## Sc2IrCu (space group Fm-3m)
r2SCAN results
formation enthalpy: -0.74 eV atom⁻¹

## M'-type DyTaO4, (010) surface, on: cation
r2SCAN results
adsorption energy for H2O bound to a cationic metal or metalloid centre: -1.04 eV
adsorption energy for NH3 bound to a cationic metal or metalloid centre: -0.99 eV
H2O adsorption energy minus NH3 adsorption energy on a metal/metalloid cation: -0.05 eV

## Cs2SiI6 (space group Fm-3m)
HSE06 results
theoretical electronic band gap: 1.01 eV

## AcN2 (space group C2/c)
r2SCAN results
density ρ: 8.76 g/cm^3
energy relative to competing phases: -71 meV atom⁻¹
cohesive energy: 5.30 eV atom⁻¹
Fermi-level density of states: 0.55 per eV per atom

## Al2CO (space group Pna21)
r2SCAN results
theoretical Eg (direct): 3.80 eV

## DyMnGa (space group P-62m)
r2SCAN results
volume: 20.4 Å3/atom

## Sc2Rh3Cd2 (space group I4/mmm)
r2SCAN results
formation enthalpy: -0.70 eV atom⁻¹

## Hf3N (space group P6322)
r2SCAN results
volume: 17.4 Å3/atom